DFT results

According to harmonic transition-state theory on r²SCAN+rVV10//rev-vdW-DF2, the Langmuir–Hinshelwood step acac(a) + NH3(a) → Hacac(a) + NH2(a) over Ru(10-11) (Hacac: acetylacetone (enol), acac: acetylacetonate) (remark: the same calculation in rev-vdW-DF2 missed its lab check on barriers) has a log10 of the forward rate constant in s⁻¹ at 200 °C, per site at unit coverages of -1.0, a log10 of the forward rate constant in s⁻¹ at 300 °C, per site at unit coverages of 1.3, a log10 of the forward rate constant in s⁻¹ at 400 °C, per site at unit coverages of 2.9 and a 300 °C reverse rate constant per site at unit coverages, log10(k/s⁻¹) of 6.4.